Calculations on Ba₂InNbO₆ (barium indium niobium oxide) (P4/mmm) (+1% biaxial strain in the (001) plane, other dimensions held) with GGA-PBE yield an energy relative to the unstrained structure of 2.660 meV/atom and an average of the two in-plane principal stresses (tension taken as positive) of 3.257 GPa.
Calculations on Cl₁₂Cs₄LiNaSb₂ (I4/mmm) (-1% uniaxial strain along [001]) with GGA-PBEsol yield an energy relative to the unstrained structure of 0.513 meV/atom and a stress along the uniaxial loading direction (positive for tension) of -0.550 GPa.
Calculations on Al₂AsP (R3m) (+1% biaxial strain in the (11-20) plane) with SevenNet-0+D3(BJ) (machine-learned potential) yield an energy relative to the unstrained structure of 1.889 meV/atom and an average of the two in-plane principal stresses (tension taken as positive) of 1.413 GPa.
With MACE-MPA-0+D3(BJ) (machine-learned potential), we obtain for Ge₅N₈Si (I-4) (+1.5% biaxial strain in the (001) plane) an energy relative to the unstrained structure of 4.166 meV/atom and an average of the two in-plane principal stresses (tension taken as positive) of 4.009 GPa.
With PET-OMAD-S (machine-learned potential), we obtain for Ru5Pt (P-6m2) (+1.5% biaxial strain in the (0001) plane, other dimensions held) an energy relative to the unstrained structure of 12.72 meV/atom and an average of the two in-plane principal stresses (tension taken as positive) of 9.697 GPa.
With CHGNet 0.3.0 (machine-learned potential), we obtain for calcite-type BO₃Sc (R-3c) (+2% biaxial strain in the (11-20) plane, other dimensions held) an energy relative to the unstrained structure of 8.633 meV/atom and an average of the two in-plane principal stresses (tension taken as positive) of 6.375 GPa.
Calculations on wurtzite AlN (P63mc) (-0.5% uniaxial strain along [1-100]) with MEAM (force field) yield an energy relative to the unstrained structure of 0.149 meV/atom and a stress along the uniaxial loading direction (positive for tension) of -0.920 GPa.
Calculations on AsNb₂P (Imm2) (+1.8% shear strain between [100] and [010]) with PET-OMAD-S (machine-learned potential) yield an energy relative to the unstrained structure of 2.550 meV/atom and a σ_shear of 2.807 GPa.
With PET-OMat-S (machine-learned potential), we obtain for the Mn-Fe-Pd-Ni compound MnFe₄Pd₂Ni₃ (P4mm) (+2.25% uniaxial strain along [100], other dimensions held) an energy relative to the unstrained structure of 4.137 meV/atom and a stress along the uniaxial loading direction (positive for tension) of 4.114 GPa.
With SevenNet-l3i5 (machine-learned potential), we obtain for Co₂ZrSi₂ (cobalt zirconium silicide) (I4/mmm) (+2% biaxial strain in the (001) plane, other dimensions held) an energy relative to the unstrained structure of 12.67 meV/atom and an average of the two in-plane principal stresses (tension taken as positive) of 7.139 GPa.
Calculations on BaSrTi2O6 (P4/mmm) (+1.2% biaxial strain in the (100) plane) with CHGNet 0.3.0 (machine-learned potential) yield an energy relative to the unstrained structure of 3.030 meV/atom and an average of the two in-plane principal stresses (tension taken as positive) of 3.170 GPa.
With PET-OMat-S (machine-learned potential), we obtain for Fe5Co2 (Fmmm) (+2.4% biaxial strain in the (001) plane) an energy relative to the unstrained structure of 11.87 meV/atom and an average of the two in-plane principal stresses (tension taken as positive) of 6.668 GPa.